We ran HSE06 on La3YCu4S4Te4 (P1) and found that its average nearest-neighbor distance around La (CN = 4) is 2.932 Å.